Calculations on a rock-salt RbH(110) slab (10.5 Å film) with PBEsol yield an electron affinity χ of 1.01 eV.

With rSCAN, we obtain for a Sc2InGaO6(10-10) slab (P-3m1) (11.7 Å film) an ionization potential of 5.67 eV.